Computed values

MACE-MPA-0 (machine-learned potential) run on N-niobium pentoxide finished: E_form = -2.73 eV/atom; vs measured: Nb2O5 (phase not stated): formation enthalpy = -455.2 kcal/mol (298 K, combustion calorimetry)
MEAM (force field) run on Mn14FeCo (P4/mmm) finished: C44 = 63.13 GPa, Poisson's ratio (Hill) = 0.366, longitudinal sound speed in the polycrystalline material = 5.155 km s⁻¹, aggregate shear-wave velocity VS = 2.372 km s⁻¹, θD from elastic constants = 344.6 K
PBEsol run on CsZn2I5 (C2) finished: atomic volume = 40.1 Å3/atom
HSE06 run on C15Bi2O15W3 (P-1), 2 GPa finished: theoretical energy band gap = 2.61 eV
HSE06 run on NaScAs2O7 (C2), +2% equibiaxial strain in (001) finished: theoretical direct band gap = 5.706 eV, energy relative to the unstrained structure = 4.031 meV atom⁻¹, average in-plane stress (σxx + σyy)/2 (tensile > 0) = 2.640 GPa
r2SCAN run on LuPt3Ge (P4mm) finished: density ρ = 14.95 g/cm3, average nearest-neighbour interatomic distance = 2.501 Å, length of lattice vector a = 3.991 Å, c = 5.808 Å, average nearest-neighbor distance at the 12-coordinate Lu site = 3.114 Å
rSCAN run on palladium monotelluride (F-43m) finished: E_form = -0.16 eV/atom; vs measured: PdTe (P63/mmc): formation enthalpy = -39 kJ/mol (298 K)
AM05 run on W2Ru (I4/mmm) finished: density of states N(E) averaged over approximately EF ± 0.2 eV = 1.125 states/eV per atom, average Fermi velocity = 4.180 10⁵ m/s
PET-OMAD-S (machine-learned potential) run on Ru5RhPt2 (P3m1), uniaxially strained by +0.75% along [11-20] finished: atomic volume = 13.8 Å3/atom
r2SCAN run on Mg2Hg3S2Te3 (Imm2), at 6 GPa finished: theoretical energy band gap = 0.00 eV
PBEsol run on Zr2PdSi2 (C2/m) finished: atomic volume = 16.7 Å3/atom
PBEsol run on Fe7Ni (Pmmm) finished: magnetization M = 2.14 μ_B/atom